First-principles data

We ran hybrid DFT (HSE06) on Ba₂VN₃ (Cmce) and found that its minimum vertical separation between the two lowest conduction bands near the CBM (HSE06, up to 5 eV) is 0.10 eV and its HSE06 mean effective mass m* of the heavier charge carrier is 1.64 m₀.

We ran hybrid DFT (HSE06) on chalcopyrite silver gallium selenide (I-42d) and found that its minimum vertical separation between the two lowest conduction bands near the CBM (HSE06, up to 5 eV) is 1.77 eV.

When MgIn₂GeN₄ (I-42m) is calculated with hybrid DFT (HSE06), the minimum vertical separation between the two lowest conduction bands near the CBM (HSE06, up to 5 eV) is 2.55 eV.

We ran hybrid DFT (HSE06) on HfOS (hafnium oxysulfide) (P2₁3) and found that its minimum vertical separation between the two lowest conduction bands near the CBM (HSE06, up to 5 eV) is 0.04 eV.

When CdSiSb2 (I-42d) is calculated with hybrid DFT (HSE06), the minimum vertical separation between the two lowest conduction bands near the CBM (HSE06, up to 5 eV) is 0.04 eV.

When InGeSe (R-3m) is calculated with hybrid DFT (HSE06), the minimum vertical separation between the two lowest conduction bands near the CBM (HSE06, up to 5 eV) is 0.87 eV.

We ran hybrid DFT (HSE06) on alpha-manganese molybdate (C2/m) (carriers: electrons) (remark: without spin-orbit coupling) and found that its minimum vertical separation between the two lowest conduction bands near the CBM (HSE06, up to 5 eV) is 0.02 eV.

When GeAs₄Se₇ (P-3m1) is calculated with hybrid DFT (HSE06), the minimum vertical separation between the two lowest conduction bands near the CBM (HSE06, up to 5 eV) is 0.21 eV and the HSE06 mean in-plane electron mass m*∥ is 0.157 m₀.

When BaTe₃O₇ (P2₁/c) is calculated with hybrid DFT (HSE06), the minimum vertical separation between the two lowest conduction bands near the CBM (HSE06, up to 5 eV) is 0.00 eV, the HSE06 mean effective mass m* of the heavier charge carrier is 14.59 m₀ and the electron-hole mass asymmetry (larger mean m* over smaller mean m*, HSE06) is 5.41.

We ran hybrid DFT (HSE06) on Bi₃ScMo₂O₁₂ (C2/c) and found that its minimum vertical separation between the two lowest conduction bands near the CBM (HSE06, up to 5 eV) is 0.00 eV.

We ran hybrid DFT (HSE06) on chalcopyrite zinc tin phosphide (carriers: electrons) and found that its minimum vertical separation between the two lowest conduction bands near the CBM (HSE06, up to 5 eV) is 0.00 eV.

We ran hybrid DFT (HSE06) on antifluorite magnesium germanide and found that its minimum vertical separation between the two lowest conduction bands near the CBM (HSE06, up to 5 eV) is 0.49 eV.

We ran hybrid DFT (HSE06) on BaYAgTe₃ (Cmcm) and found that its minimum vertical separation between the two lowest conduction bands near the CBM (HSE06, up to 5 eV) is 0.31 eV and its larger of the electron and hole density-of-states effective masses (HSE06) is 0.618 m₀.